Within r²SCAN+rVV10, glassy SiO2-Al2O3-HfO2 (molar ratio 43.6:21.2:35.2) (remark: a learned potential made the glass; this method failed its lab check; its conductivities tend to be low) is found to have a Allen-Feldman thermal conductivity at 300 K of 0.786 W/(m K) and a thermal diffusivity at 300 K of 0.359 mm²/s.
Within r²SCAN+rVV10, glassy TiO2-Y2O3 (molar ratio 93.6:6.4) (remark: a learned potential made the glass; this method failed its lab check; its conductivities tend to be low) is found to have a Allen-Feldman thermal conductivity at 300 K of 1.18 W/(m K) and a thermal diffusivity at 300 K of 0.444 mm²/s.
glassy Nb2O5-HfO2-Ta2O5 (molar ratio 31.2:61.1:7.6) was studied in r²SCAN+rVV10 (remark: a learned potential made the glass; this method failed its lab check; its conductivities tend to be low), where its Allen-Feldman thermal conductivity at 300 K equals 0.759 W/(m K) and its thermal diffusivity at 300 K equals 0.321 mm²/s.
Within r²SCAN+rVV10, glassy SnO2-ZnO (37 mol% ZnO, balance SnO2) (remark: a learned potential made the glass; this method failed its lab check; its conductivities tend to be low) is found to have a Allen-Feldman thermal conductivity at 300 K of 0.804 W/(m K) and a thermal diffusivity at 300 K of 0.317 mm²/s.
Within r²SCAN+rVV10, glassy Ta2O5-La2O3 (molar ratio 67:33) (remark: a learned potential made the glass; this method failed its lab check; its conductivities tend to be low) is found to have a Allen-Feldman thermal conductivity at 300 K of 0.643 W/(m K) and a thermal diffusivity at 300 K of 0.297 mm²/s.
Within r²SCAN+rVV10, glassy TiO2-Nb2O5-Ta2O5 (molar ratio 67.5:23.2:9.3) (remark: a learned potential made the glass; this method failed its lab check; its conductivities tend to be low) is found to have a Allen-Feldman thermal conductivity at 300 K of 0.893 W/(m K) and a thermal diffusivity at 300 K of 0.374 mm²/s.
Within r²SCAN+rVV10, glassy Ge38Se34S28 (remark: a learned potential made the glass; this method failed its lab check; its conductivities tend to be low) is found to have a Allen-Feldman thermal conductivity at 300 K of 0.182 W/(m K) and a thermal diffusivity at 300 K of 0.133 mm²/s.
glassy ZrO2-Ta2O5-Al2O3-Lu2O3 (molar ratio 71:13.5:11:4.5) was studied in r²SCAN+rVV10 (remark: a learned potential made the glass; this method failed its lab check; its conductivities tend to be low), where its Allen-Feldman thermal conductivity at 300 K equals 0.916 W/(m K) and its thermal diffusivity at 300 K equals 0.374 mm²/s.
glassy Al0.76Hf0.13Zr0.11O0.86N0.51 was studied in r²SCAN+rVV10 (remark: a learned potential made the glass; this method failed its lab check; its conductivities tend to be low), where its Allen-Feldman thermal conductivity at 300 K equals 1.06 W/(m K) and its thermal diffusivity at 300 K equals 0.449 mm²/s.
Within r²SCAN+rVV10, glassy Te45Ge28S17Se10 (remark: a learned potential made the glass; this method failed its lab check; its conductivities tend to be low) is found to have a Allen-Feldman thermal conductivity at 300 K of 0.128 W/(m K) and a thermal diffusivity at 300 K of 0.105 mm²/s.
Within r²SCAN+rVV10, glassy TiO2-Al2O3 (molar ratio 75:25) (remark: a learned potential made the glass; this method failed its lab check; its conductivities tend to be low) is found to have a Allen-Feldman thermal conductivity at 300 K of 1.27 W/(m K) and a thermal diffusivity at 300 K of 0.493 mm²/s.
glassy La2O3-Ga2O3-Nb2O5 (molar ratio 43:37:20) was studied in r²SCAN+rVV10 (remark: a learned potential made the glass; this method failed its lab check; its conductivities tend to be low), where its Allen-Feldman thermal conductivity at 300 K equals 0.709 W/(m K) and its thermal diffusivity at 300 K equals 0.317 mm²/s.
Within r²SCAN+rVV10, glassy Si0.9Zr0.1O1.45N0.36 (remark: a learned potential made the glass; this method failed its lab check; its conductivities tend to be low) is found to have a Allen-Feldman thermal conductivity at 300 K of 0.880 W/(m K) and a thermal diffusivity at 300 K of 0.483 mm²/s.
Within r²SCAN+rVV10, glassy In2O3-ZnO (42.5 mol% ZnO, balance In2O3) (remark: a learned potential made the glass; this method failed its lab check; its conductivities tend to be low) is found to have a Allen-Feldman thermal conductivity at 300 K of 0.786 W/(m K) and a thermal diffusivity at 300 K of 0.312 mm²/s.
Within r²SCAN+rVV10, glassy Al2O3-SiO2-BaO (molar ratio 40.8:49.3:9.9) (remark: a learned potential made the glass; this method failed its lab check; its conductivities tend to be low) is found to have a Allen-Feldman thermal conductivity at 300 K of 0.963 W/(m K) and a thermal diffusivity at 300 K of 0.474 mm²/s.
Within r²SCAN+rVV10, glassy Sb58Te42 (remark: a learned potential made the glass; this method failed its lab check; its conductivities tend to be low) is found to have a Allen-Feldman thermal conductivity at 300 K of 0.168 W/(m K) and a thermal diffusivity at 300 K of 0.142 mm²/s.